Calculated properties

LDA gives Y-substituted wurtzite Al₀.₆₇Sc₀.₃₃N (16.7% cation-site substitution) ((0001) film, -3% biaxial strain, one Al₂₄Sc₁₆Y₈N₄₈ SQS) (remark: not checked against measurements) a longitudinal acoustic velocity along c (open circuit) of 7.83 km s⁻¹.
GGA-PBEsol gives Si-substituted wurtzite GaN (cation-site fraction 18.8%) with compensating cation vacancies (cation-site fraction 6.25%) (fully relaxed, single Ga₃₆Si₉N₄₈ SQS) (remark: not checked against measurements) a longitudinal acoustic velocity along c (open circuit) of 8.10 km s⁻¹.
LDA gives wurtzite GaN with Y on 33.3% of the cation sites ((0001) film at 0% biaxial strain, one quasi-random Ga32Y16N48 cell) (remark: not checked against measurements) a longitudinal acoustic velocity along c (open circuit) of 6.47 km s⁻¹.
GGA-PBEsol predicts that wurtzite AlN with Mg on 12.5% of the cation sites and Mo on 4.17% of the cation sites (stress-free, one quasi-random Al40Mg6Mo2N48 cell) has a longitudinal acoustic velocity along c (open circuit) of 9.52 km s⁻¹.
r2SCAN+rVV10 gives wurtzite AlN co-doped with Mg (8.33% of cation sites) and Si (8.33% of cation sites) ((0001) film, +1% biaxial strain, one Al₄₀Mg₄Si₄N₄₈ SQS) (remark: not checked against measurements) a longitudinal acoustic velocity along c (open circuit) of 10.71 km s⁻¹.
GGA-PBEsol predicts that Gd-substituted wurtzite GaN (8.33% cation-site substitution) (fully relaxed, single Ga₄₄Gd₄N₄₈ SQS) (remark: not checked against measurements) has a longitudinal acoustic velocity along c (open circuit) of 7.15 km s⁻¹.
r2SCAN+rVV10 gives wurtzite AlN with Ca on 8.33% of the cation sites and Si on 8.33% of the cation sites ((0001) film at -3% biaxial strain, one quasi-random Al40Ca4Si4N48 cell) (remark: not checked against measurements) a longitudinal acoustic velocity along c (open circuit) of 11.10 km s⁻¹.
r2SCAN+rVV10 predicts that wurtzite Ga0.75Sc0.25N with In on 2.08% of the cation sites (stress-free, one quasi-random Ga35Sc12InN48 cell) (remark: not checked against measurements) has a longitudinal acoustic velocity along c (open circuit) of 7.31 km s⁻¹.
r2SCAN+rVV10 gives B-substituted wurtzite Al₀.₆₇Sc₀.₃₃N (12.5% cation-site substitution) (fully relaxed, single Al₂₆Sc₁₆B₆N₄₈ SQS) a longitudinal acoustic velocity along c (open circuit) of 8.11 km s⁻¹.
r2SCAN+rVV10 predicts that wurtzite-structure Al₀.₇₅Sc₀.₂₅N with 6.25% anion-site occupancy by oxygen and 2.08% charge-compensating metal-site vacancies ((0001) film, -2% biaxial strain, one Al₃₅Sc₁₂N₄₅O₃ SQS) (remark: not checked against measurements) has a longitudinal acoustic velocity along c (open circuit) of 9.78 km s⁻¹.
r2SCAN+rVV10 predicts that wurtzite Al0.67Sc0.33N with La on 16.7% of the cation sites ((0001) film at 0% biaxial strain, one quasi-random Al24Sc16La8N48 cell) (remark: not checked against measurements) has a longitudinal acoustic velocity along c (open circuit) of 7.38 km s⁻¹.
LDA gives wurtzite AlN co-doped with Ca (16.7% of cation sites) and Hf (16.7% of cation sites) ((0001) film, +3% biaxial strain, one Al₃₂Ca₈Hf₈N₄₈ SQS) (remark: not checked against measurements) a longitudinal acoustic velocity along c (open circuit) of 6.84 km s⁻¹.
r2SCAN+rVV10 predicts that wurtzite GaN with Li on 12.5% of the cation sites and Zr on 25% of the cation sites (stress-free, one quasi-random Ga30Zr12Li6N48 cell) (remark: not checked against measurements) has a longitudinal acoustic velocity along c (open circuit) of 6.32 km s⁻¹.
LDA gives Si-substituted wurtzite AlN (cation-site fraction 6.25%) with compensating cation vacancies (cation-site fraction 2.08%) ((0001) film, -1% biaxial strain, one Al₄₄Si₃N₄₈ SQS) (remark: not checked against measurements) a longitudinal acoustic velocity along c (open circuit) of 11.09 km s⁻¹.
r2SCAN+rVV10 gives Er-substituted wurtzite GaN (16.7% cation-site substitution) (fully relaxed, single Ga₄₀Er₈N₄₈ SQS) (remark: not checked against measurements) a longitudinal acoustic velocity along c (open circuit) of 6.69 km s⁻¹.
LDA predicts that wurtzite AlN with Sc on 33.3% of the cation sites ((0001) film at +2% biaxial strain, one quasi-random Al32Sc16N48 cell) (remark: not checked against measurements) has a longitudinal acoustic velocity along c (open circuit) of 8.27 km s⁻¹.